Simulation summary

| Compound | Case | Functional | Remark | Result |
|---|---|---|---|---|
| missing Si atom near the SiO<sub>2</sub>/4H-SiC(1-100) interface | in 4H-SiC, 3.7 Å from interface 1, site coordinated by 4 C | HSE06 hybrid DFT | one site in one model; one charge is only metastable; this method missed its lab check | vertical transition level for charge -3 to -4 above the VBM of 4H-SiC 3.71 eV; reorganisation energy released in charge state -4 after vertical charge transition from -3 0.40 eV; vertical transition level for charge -4 to -3 above the VBM of 4H-SiC 2.95 eV; reorganisation energy released in charge state -3 after vertical charge transition from -4 0.35 eV; offset ΔQ of the potential energy minima in the configuration coordinate diagram, -3/-4 0.8 amu^½ Å |
| substitutional Si on the C site near the Al<sub>2</sub>O<sub>3</sub>/4H-SiC(0001) interface | 4H-SiC (000-1) (C face) against Al<sub>2</sub>O<sub>3</sub>, interface 2, 0.5 Å deep on the 4H-SiC side, O_1Si_3 site | HSE06 hybrid DFT | one site in one model; a metastable level; involves a charge that breaks a bond of the interface's own; not converged with the cell's size; this method missed its lab check | vertical transition level for charge -1 to -2 above the VBM of 4H-SiC 1.82 eV; reorganisation energy released in charge state -2 after vertical charge transition from -1 0.57 eV; vertical transition level for charge -2 to -1 above the VBM of 4H-SiC 0.75 eV; reorganisation energy released in charge state -1 after vertical charge transition from -2 0.51 eV; offset ΔQ of the potential energy minima in the configuration coordinate diagram, -1/-2 1.2 amu^½ Å |